Computed values

Rh2Si in Pnma; r²SCAN; volume 13 Å³/atom
orthorhombic Si3 Y4 Zn1 in Pmm2, interstitial magnesium atom; r²SCAN (remark: with one Zn atom pushed out of its site, with the framework broken); binding energy of one added Mg atom -2.09 eV
clinopyroxene magnesium metagermanate in C2/c, neutral magnesium vacancy, μ_Mg at the Mg-rich limit; r²SCAN; formation energy 10.0 eV
Pd4Sn3 in I4/mmm, (110) surface; the study of adsorption in HSE06+D4 (starting from r2SCAN's structures); adsorption energy of H by HSE06+D4 -0.06 eV; adsorption energy of CO by HSE06+D4 -0.74 eV; adsorption energy of H less that of CO by HSE06+D4 0.68 eV
orthorhombic Cu2 S2 Se2 Si1 Zn1(010) surface in Pmn21; r²SCAN; ionization energy 5.0 eV
AgHg2BSe4 in I-42m, (001) surface; r2SCAN+rVV10; surface energy 0.3 J/m2
trigonal Cr1 Ru1 V4 in P3m1; r²SCAN; calculated band gap 0.0 eV
tetragonal Cu1 F1 Sr1 Te1 in P4/nmm; the study of doping limits (r2SCAN, against HSE06's band edges); n-type doping limit below the conduction-band bottom 1.99 eV; p-type doping limit above the valence-band top -0.61 eV